crystal, space group, case, method, remark, result
monoclinic ordered W0.75Mo0.25Ge0.5Si1.5, No. 12, -, DFT (PBEsol), -, electronic DOS in a window of about ±0.4 eV centered on the Fermi energy 0.157 states/eV per atom; isotropic shear modulus μ (Hill approximation) 185.6 GPa; VRH Young's modulus 433.9 GPa; Poisson's ratio (Hill) 0.169
monoclinic ordered Ge1.5Si1.5N4, No. 9, -, MACE-MPA-0 (machine-learned potential), -, Debye temperature (elastic) 714.9 K
orthorhombic NiPt3S4, No. 69, -, r2SCAN meta-GGA, -, "E_mix (ref. PtS and NiS, both P42/mmc) 9.496 meV per atom"
monoclinic Sr6Cd4GeP7, No. 12, short dopant–dopant distance, r2SCAN meta-GGA, doubtful, energy of the pair relative to the two isolated defects -0.074 eV
Cr3C2, R-3c, "(0001) surface, 6.8 Å film", HSE06 hybrid DFT, -, E_vac − E_VBM 6.35 eV
Hf3CuGa3, C2/m, "Ta substituting for Hf (9-fold site), 1 in 18", r2SCAN meta-GGA, -, "lattice constant a 9.981 Å; b lattice parameter 3.944 Å; c-axis length 13.01 Å; doped-site bond distance d_avg, averaged over the 9 nearest neighbours 2.836 Å; change in average atomic volume -0.650 %"
trigonal Sr3Pd4Bi2Sb2, No. 164, -, AM05, -, electronic DOS in a window of about ±0.4 eV centered on the Fermi energy 0.363 states/eV per atom
tetragonal Fe4IrCoSi2, No. 115, "Co_Ir[0] center, supercell size: 32 atoms, reference: pure elements", DFT (PBEsol), -, ΔEf -0.13 eV